| Compound | System | Theory | Remark | Result |
|---|---|---|---|---|
| protolysis reaction AlF₃(g) + (CH₃)₂NNH₂(g) → Al(CH₃N(CH₃)NH)F₂(g) + HF(g) | - | collision-limit rate theory on PW6B95-D3(BJ)//ωB97X-D3(BJ) | the same calculation in ωB97M-V missed its lab check on rates; no saddle was found, and the real rate may be far lower; the pair may be trapped as a complex | upper-bound log₁₀[k_∞(100 °C)/(cm³ molec⁻¹ s⁻¹)] -17.8; upper-bound log₁₀[k_∞(200 °C)/(cm³ molec⁻¹ s⁻¹)] -16.1; upper-bound log₁₀[k_∞(300 °C)/(cm³ molec⁻¹ s⁻¹)] -15.0; upper-bound log₁₀[k_∞(400 °C)/(cm³ molec⁻¹ s⁻¹)] -14.2 |
| the gas-phase insertion ZrCl4 + SiCl2 → Zr(SiCl3)Cl3 | - | collision-limit rate theory on CCSD(T)//ωB97X-D3(BJ) | the same calculation in ωB97M-V missed its lab check on rates; no saddle was found, and the real rate may be far lower; may be far slower at low pressure; the bond is only partly broken in the product | upper-bound log₁₀[k_∞(100 °C)/(cm³ molec⁻¹ s⁻¹)] -9.7; upper-bound log₁₀[k_∞(200 °C)/(cm³ molec⁻¹ s⁻¹)] -10.2; upper-bound log₁₀[k_∞(300 °C)/(cm³ molec⁻¹ s⁻¹)] -10.8; upper-bound log₁₀[k_∞(400 °C)/(cm³ molec⁻¹ s⁻¹)] -11.2 |
| the gas-phase ligand exchange NbBr5 + Al(CH3)2Cl → NbBr4Cl + Al(CH3)2Br | - | collision-limit rate theory on CCSD(T)//ωB97X-D3(BJ) | not checked against measurements; no saddle was found, and the real rate may be far lower | upper-bound log₁₀[k_∞(100 °C)/(cm³ molec⁻¹ s⁻¹)] -10.0; upper-bound log₁₀[k_∞(200 °C)/(cm³ molec⁻¹ s⁻¹)] -9.9; upper-bound log₁₀[k_∞(300 °C)/(cm³ molec⁻¹ s⁻¹)] -9.8; upper-bound log₁₀[k_∞(400 °C)/(cm³ molec⁻¹ s⁻¹)] -9.7 |
| homogeneous gas-phase ligand metathesis AlF₃ + SiH₃N(CH₃)₂ → Al(N(CH₃)₂)F₂ + SiH₃F | - | collision-limit rate theory on ωB97M-V//ωB97X-D3(BJ) | not checked against measurements; no saddle was found, and the real rate may be far lower; the pair may be trapped as a complex | upper-bound log₁₀[k_∞(100 °C)/(cm³ molec⁻¹ s⁻¹)] -10.0; upper-bound log₁₀[k_∞(200 °C)/(cm³ molec⁻¹ s⁻¹)] -9.9; upper-bound log₁₀[k_∞(300 °C)/(cm³ molec⁻¹ s⁻¹)] -9.9; upper-bound log₁₀[k_∞(400 °C)/(cm³ molec⁻¹ s⁻¹)] -9.9 |
| gas-phase reaction MoOF4 + Si(NH2)3 → MoOF3 + SiF(NH2)3 | second reactant: a molecular model of a K centre, which is a threefold Si with an unpaired electron; surface modeled: silicon nitride | collision theory for hard spheres 5 Å across | not checked against measurements; no saddle was found, and the real rate may be far lower; the pair has a much lower bound form, so the molecule may stay on the site instead; the pair may be trapped as a complex | upper-bound log₁₀[k_∞(100 °C)/(cm³ molec⁻¹ s⁻¹)] -9.5; upper-bound log₁₀[k_∞(200 °C)/(cm³ molec⁻¹ s⁻¹)] -9.5; upper-bound log₁₀[k_∞(300 °C)/(cm³ molec⁻¹ s⁻¹)] -9.4; upper-bound log₁₀[k_∞(400 °C)/(cm³ molec⁻¹ s⁻¹)] -9.4 |
| the gas-phase protolysis Nb((CH3)3CN)(N(CH3)2)3 + HCOOH → Nb((CH3)3CN)(N(CH3)2)2(HCOO) + HN(CH3)2 | - | collision theory for hard spheres 5 Å across | not checked against measurements; no saddle was found, and the real rate may be far lower | upper-bound log₁₀[k_∞(100 °C)/(cm³ molec⁻¹ s⁻¹)] -9.5; upper-bound log₁₀[k_∞(200 °C)/(cm³ molec⁻¹ s⁻¹)] -9.4; upper-bound log₁₀[k_∞(300 °C)/(cm³ molec⁻¹ s⁻¹)] -9.4; upper-bound log₁₀[k_∞(400 °C)/(cm³ molec⁻¹ s⁻¹)] -9.3 |
| the gas-phase ligand exchange WOF4 + AlCl3 → WOClF3 + AlCl2F | - | collision-limit rate theory on PW6B95-D3(BJ)//ωB97X-D3(BJ) | not checked against measurements; no saddle was found, and the real rate may be far lower | upper-bound log₁₀[k_∞(100 °C)/(cm³ molec⁻¹ s⁻¹)] -9.7; upper-bound log₁₀[k_∞(200 °C)/(cm³ molec⁻¹ s⁻¹)] -9.6; upper-bound log₁₀[k_∞(300 °C)/(cm³ molec⁻¹ s⁻¹)] -9.6; upper-bound log₁₀[k_∞(400 °C)/(cm³ molec⁻¹ s⁻¹)] -9.5 |
| gas-phase ligand exchange CoCp2 + AlCl3 → CoCpCl + AlCpCl2 | - | collision-limit rate theory on PBE0-D3(BJ)//ωB97X-D3(BJ) | not checked against measurements; no saddle was found, and the real rate may be far lower; needs a change of spin, so may be far slower | log10 of an upper bound on the rate constant in cm³ molecule⁻¹ s⁻¹ (100 °C, quartet path, high-pressure limit) -12.9; log10 of an upper bound on the rate constant in cm³ molecule⁻¹ s⁻¹ (200 °C, quartet path, high-pressure limit) -11.7; log10 of an upper bound on the rate constant in cm³ molecule⁻¹ s⁻¹ (300 °C, quartet path, high-pressure limit) -11.0; log10 of an upper bound on the rate constant in cm³ molecule⁻¹ s⁻¹ (400 °C, quartet path, high-pressure limit) -10.5 |
| protolytic elimination of HF from InF₃ + N₂H₄ to form In(NH₂NH)F₂ in the gas phase | - | collision-limit rate theory on CCSD(T)//ωB97X-D3(BJ) | the same calculation in ωB97M-V missed its lab check on rates; no saddle was found, and the real rate may be far lower; the pair may be trapped as a complex | upper-bound log₁₀[k_∞(100 °C)/(cm³ molec⁻¹ s⁻¹)] -12.7; upper-bound log₁₀[k_∞(200 °C)/(cm³ molec⁻¹ s⁻¹)] -11.9; upper-bound log₁₀[k_∞(300 °C)/(cm³ molec⁻¹ s⁻¹)] -11.4; upper-bound log₁₀[k_∞(400 °C)/(cm³ molec⁻¹ s⁻¹)] -11.0 |
| homogeneous gas reaction in which ZrF₄ and AlI₃ swap ligands to yield ZrF₃I and AlFI₂ | - | collision-limit rate theory on r²SCAN-D4//ωB97X-D3(BJ) | not checked against measurements; no saddle was found, and the real rate may be far lower; the pair may be trapped as a complex | upper-bound log₁₀[k_∞(100 °C)/(cm³ molec⁻¹ s⁻¹)] -9.8; upper-bound log₁₀[k_∞(200 °C)/(cm³ molec⁻¹ s⁻¹)] -9.7; upper-bound log₁₀[k_∞(300 °C)/(cm³ molec⁻¹ s⁻¹)] -9.6; upper-bound log₁₀[k_∞(400 °C)/(cm³ molec⁻¹ s⁻¹)] -9.6 |
| TiI₃ + SiCl₃I abstraction channel of the gas-phase TiI₄ + SiCl₃ reaction | - | collision theory for hard spheres 5 Å across | not checked against measurements; no saddle was found, and the real rate may be far lower | upper-bound log₁₀[k_∞(100 °C)/(cm³ molec⁻¹ s⁻¹)] -9.7; upper-bound log₁₀[k_∞(200 °C)/(cm³ molec⁻¹ s⁻¹)] -9.6; upper-bound log₁₀[k_∞(300 °C)/(cm³ molec⁻¹ s⁻¹)] -9.6; upper-bound log₁₀[k_∞(400 °C)/(cm³ molec⁻¹ s⁻¹)] -9.5 |
| homogeneous gas reaction in which RhCl(CO)₂ and Al(C₂H₅)₃ swap ligands to yield Rh(C₂H₅)(CO)₂ and Al(C₂H₅)₂Cl | - | collision theory for hard spheres 5 Å across | not checked against measurements; no saddle was found, and the real rate may be far lower | upper-bound log₁₀[k_∞(100 °C)/(cm³ molec⁻¹ s⁻¹)] -9.6; upper-bound log₁₀[k_∞(200 °C)/(cm³ molec⁻¹ s⁻¹)] -9.5; upper-bound log₁₀[k_∞(300 °C)/(cm³ molec⁻¹ s⁻¹)] -9.5; upper-bound log₁₀[k_∞(400 °C)/(cm³ molec⁻¹ s⁻¹)] -9.5 |